Calculations on Pm-3m ZrIr3(100) on Pnma calcium zirconate (010) with r2SCAN+rVV10 yield a shortest distance across the interface of 2.06 Å and an interfacial dipole of 0.88 eV.
With r2SCAN+rVV10, we obtain for Fd-3m LaRh2(110) on R-3m boron subphosphide (10-11) a shortest distance across the interface of 2.06 Å and an interfacial dipole of -2.08 eV.
Calculations on I4/mmm titanium trialuminide (001) on P-4m2 AlInP2(100) [zincblende (110)] with r2SCAN+rVV10 yield a shortest distance across the interface of 2.53 Å and an interfacial dipole of -0.45 eV.
With r2SCAN+rVV10, we obtain for Fm-3m thorium monoselenide (100) on I41/amd hafnium silicate (110) a shortest distance across the interface of 2.34 Å and an interfacial dipole of -1.16 eV.
With r2SCAN+rVV10, we obtain for P4/mmm TiAlN2(001) [rock salt (100)] on Amm2 barium titanate (100) a shortest distance across the interface of 1.97 Å and an interfacial dipole of -2.79 eV.
Calculations on P-3m1 Ni2In3(10-10) on F-43m aluminum arsenide (110) with r2SCAN+rVV10 yield a shortest distance across the interface of 2.34 Å and an interfacial dipole of -0.33 eV.
With r2SCAN+rVV10, we obtain for Fm-3m lanthanum dihydride (110) on Ia-3 scandium oxide (110) a shortest distance across the interface of 2.09 Å and an interfacial dipole of -0.09 eV.
Calculations on R-3c Ti2O3(0001) on P-421m BaSe3(100) with r2SCAN+rVV10 yield a shortest distance across the interface of 2.31 Å and an interfacial dipole of -0.89 eV.
Calculations on I4/mmm tungsten disilicide (001) on P-3m1 hafnium disulfide (0001) with r2SCAN+rVV10 yield a shortest distance across the interface of 2.22 Å and an interfacial dipole of -0.52 eV.
Calculations on I4/mmm diplatinum silicide (100) on Fm-3m lanthanum phosphide (100) with r2SCAN+rVV10 yield a shortest distance across the interface of 2.40 Å and an interfacial dipole of 1.78 eV.
Calculations on R-3m molybdenum diboride (10-14) on I4/mmm Ca4P2O(101) with r2SCAN+rVV10 yield a shortest distance across the interface of 2.00 Å and an interfacial dipole of 2.59 eV.
Calculations on Fddd titanium digermanide (010) on P-3m1 zirconium disulfide (0001) with r2SCAN+rVV10 yield a shortest distance across the interface of 2.59 Å and an interfacial dipole of -0.75 eV.
Calculations on Pnma dinickel silicide (101) on R3m molybdenum disulfide (0001) with r2SCAN+rVV10 yield a shortest distance across the interface of 2.13 Å and an interfacial dipole of 0.06 eV.
Calculations on P63/mmc magnesium(0001) on I-42d copper gallium telluride (103) with r2SCAN+rVV10 yield a shortest distance across the interface of 2.59 Å and an interfacial dipole of -0.77 eV.
Calculations on P-4m2 CdZnTe2(001) [zincblende (100)] on Pn-3m cuprous oxide (110) with r2SCAN+rVV10 yield a shortest distance across the interface of 1.94 Å.
With r2SCAN+rVV10, we obtain for P63/m Nb3Se4(10-10) on P42/mnm SnO2(110) a shortest distance across the interface of 2.20 Å and an interfacial dipole of -2.49 eV.
With r2SCAN+rVV10, we obtain for P6/mmm SrAg5(11-21) on I4/mcm tribarium silicate (110) a shortest distance across the interface of 2.27 Å and an interfacial dipole of 1.52 eV.
With r2SCAN+rVV10, we obtain for I4/mcm titanium diantimonide (112) on P-3m1 CaZn2P2(0001) a shortest distance across the interface of 2.62 Å and an interfacial dipole of 0.30 eV.
With r2SCAN+rVV10, we obtain for P41212 Ti5Si4(001) on P4/nmm thorium oxytelluride (001) a shortest distance across the interface of 2.69 Å and an interfacial dipole of -1.12 eV.
Calculations on Im-3m tungsten(110) on Fm-3m lanthanum nitride (100) with r2SCAN+rVV10 yield a shortest distance across the interface of 1.96 Å and an interfacial dipole of 2.85 eV.
Calculations on P63/mmc Ti2AlC(0001) on F-43m CdSe(110) with r2SCAN+rVV10 yield a shortest distance across the interface of 2.49 Å and an interfacial dipole of 0.17 eV.
With r2SCAN+rVV10, we obtain for P6/mmm ThNi2(10-10) on P-4m2 InGaP2(100) [zincblende (110)] a shortest distance across the interface of 2.21 Å and an interfacial dipole of 0.08 eV.
Calculations on Pnna GeAsSe(001) on F-43m silicon carbide (100) with r2SCAN+rVV10 yield a shortest distance across the interface of 1.83 Å.
With r2SCAN+rVV10, we obtain for P-6m2 molybdenum phosphide (10-10) on P42/mnm nickel fluoride (110) a shortest distance across the interface of 1.88 Å and an interfacial dipole of -0.53 eV.